[LDA] ytterbium-doped tetragonal Hf0.5Zr0.5O2 (space group P42/nmc) with Yb on 12.5% of its cation sites and compensating vacancies on 3.12% of its O sites, stress-free, one quasi-random Hf14Zr14Yb4O62 cell (remark: not checked against measurements): ε_∞ (mean) = 5.25
[PBEsol] Gd,Ce-codoped t-HfO2 (P42/nmc) with 12.5% Gd and 6.25% Ce on the cation sublattice and 3.12% of O sites vacant for charge compensation, stress-free, one quasi-random Hf26Gd4Ce2O62 cell (remark: not checked against measurements; the tetragonal cell is distorted, and is tetragonal only on average): ε_∞ (mean) = 5.26
[LDA] barium-doped tetragonal ZrO2 (space group P42/nmc) with Ba on 3.12% of its cation sites and compensating vacancies on 1.56% of its O sites, clamped to the polar phase's (111) plane at -2% biaxial strain, in its own lowest orientation, one quasi-random Zr31BaO63 cell (remark: not checked against measurements): ε_∞ (mean) = 5.52
[HSE06] monoclinic (P21/c) ZrO2 with Nb on 6.25% of the cation sites and N on 3.12% of the anion sites, stress-free, one quasi-random Zr30Nb2O62N2 cell (remark: not checked against measurements): ε_∞ (mean) = 4.69
[HSE06] monoclinic P21/c Hf0.5Zr0.5O2 co-doped with Sc (12.5%) and Nb (12.5%) on the cation sublattice, stress-free, one quasi-random Hf12Zr12Sc4Nb4O64 cell (remark: not checked against measurements): ε_∞ (mean) = 4.53
[r2SCAN] polar o-Hf0.5Zr0.5O2 (Pca2_1) with a cation sublattice that is 12.5% Nb and 3.12% vacant, the vacancies compensating the Nb, stress-free, one quasi-random Zr14Hf13Nb4O64 cell (remark: not checked against measurements): ε_∞ (mean) = 5.02
[LDA] P21/c HfO2 co-doped with 6.25% La and 6.25% Gd on the cation sublattice, charge-compensated by vacancies on 3.12% of O sites, stress-free, one quasi-random Hf28La2Gd2O62 cell (remark: not checked against measurements): ε_∞ (mean) = 4.93
[LDA] P21/c Hf0.5Zr0.5O2 co-doped with 12.5% La and 6.25% Si on the cation sublattice, charge-compensated by vacancies on 3.12% of O sites, stress-free, one quasi-random Hf13Zr13La4Si2O62 cell (remark: not checked against measurements): ε_∞ (mean) = 4.92
[r²SCAN+rVV10] cation-codoped polar orthorhombic ZrO2 containing Mg (3.12% of cation sites) and Nb (6.25% of cation sites), stress-free, one quasi-random Zr29Nb2MgO64 cell (remark: not checked against measurements): ε_∞ (mean) = 5.11
[LDA] ZrO2 in the monoclinic P21/c phase, Y substituting on 6.25% of cation sites and F on 3.12% of anion sites, stress-free, one quasi-random Zr30Y2O62F2 cell (remark: not checked against measurements): ε_∞ (mean) = 5.16
[HSE06] Mo:ZrO2, monoclinic P21/c, with Mo on 12.5% and compensating vacancies on 6.25% of the cation sites, stress-free, one quasi-random Zr26Mo4O64 cell (remark: not checked against measurements): ε_∞ (mean) = 4.56
[r²SCAN+rVV10] cation-codoped polar orthorhombic ZrO2 containing Lu (12.5% of cation sites) and Nb (12.5% of cation sites), stress-free, one quasi-random Zr24Lu4Nb4O64 cell (remark: not checked against measurements): ε_∞ (mean) = 5.15
[HSE06] Pca2₁ Hf0.5Zr0.5O2 with 18.8% La on cation sites, compensated by vacancies on 4.69% of O sites, stress-free, one quasi-random Hf13Zr13La6O61 cell (remark: not checked against measurements; the polar phase is strongly distorted): ε_∞ (mean) = 4.42
[PBEsol] P21/c ZrO2 co-doped with 12.5% Al and 6.25% Ti on the cation sublattice, charge-compensated by vacancies on 3.12% of O sites, stress-free, one quasi-random Zr26Al4Ti2O62 cell (remark: not checked against measurements): ε_∞ (mean) = 5.08
[r²SCAN+rVV10] beryllium-doped tetragonal ZrO2 (space group P42/nmc) with Be on 3.12% of its cation sites and compensating vacancies on 1.56% of its O sites, clamped to the polar phase's (111) plane at -2% biaxial strain, in its own lowest orientation, one quasi-random Zr31BeO63 cell (remark: not checked against measurements): ε_∞ (mean) = 5.00
[PBEsol] polar orthorhombic (Pca21) Hf0.5Zr0.5O2 with Mg on 3.12% of the cation sites and compensating vacancies on 1.56% of the O sites, stress-free, one quasi-random Zr16Hf15MgO63 cell (remark: not checked against measurements): ε_∞ (mean) = 5.25
[HSE06] P21/c ZrO2 co-doped with 3.12% Gd and 3.12% Ga on the cation sublattice, charge-compensated by vacancies on 1.56% of O sites, stress-free, one quasi-random Zr30GdGaO63 cell (remark: not checked against measurements): ε_∞ (mean) = 4.44
[PBEsol] barium-doped tetragonal HfO2 (space group P42/nmc) with Ba on 6.25% of its cation sites and compensating vacancies on 3.12% of its O sites, clamped to the polar phase's (001) plane at +2% biaxial strain, in its own lowest orientation, one quasi-random Hf30Ba2O62 cell (remark: not checked against measurements; the tetragonal cell is distorted, and is tetragonal only on average): ε_∞ (mean) = 5.01
[r2SCAN] tetragonal P42/nmc ZrO2 with Y and Ta substituting 6.25% and 6.25% of the cations, respectively, clamped to the polar phase's (001) plane at 0% biaxial strain, in its own lowest orientation, one quasi-random Zr28Y2Ta2O64 cell (remark: not checked against measurements): ε_∞ (mean) = 5.00
[LDA] sub-stoichiometric tetragonal Hf0.5Zr0.5O2 (P42/nmc) with 6.25% uncompensated vacancies on O sites, stress-free, one quasi-random Hf16Zr16O60 cell (remark: not checked against measurements): ε_∞ (mean) = 6.79
[LDA] vacancy-compensated Y-doped HfO2 (monoclinic, P21/c) with 6.25% Y on cation sites and 1.56% vacancies on O sites, stress-free, one quasi-random Hf30Y2O63 cell (remark: not checked against measurements): ε_∞ (mean) = 4.91
[HSE06] tetragonal P42/nmc ZrO2 with Ga and Ta substituting 6.25% and 6.25% of the cations, respectively, stress-free, one quasi-random Zr28Ga2Ta2O64 cell (remark: not checked against measurements; the tetragonal cell is distorted, and is tetragonal only on average; the cell is held, and may deform if free): ε_∞ (mean) = 4.66
[LDA] gadolinium-doped tetragonal Hf0.5Zr0.5O2 (space group P42/nmc) with Gd on 6.25% of its cation sites and compensating vacancies on 1.56% of its O sites, clamped to the polar phase's (111) plane at -3% biaxial strain, in its own lowest orientation, one quasi-random Hf15Zr15Gd2O63 cell (remark: not checked against measurements; the tetragonal cell is distorted, and is tetragonal only on average): ε_∞ (mean) = 5.27
[HSE06] vacancy-compensated Mn-doped HfO2 (monoclinic, P21/c) with 9.38% Mn on cation sites and 4.69% vacancies on O sites, stress-free, one quasi-random Hf29Mn3O61 cell (remark: not checked against measurements): ε_∞ (mean) = 4.17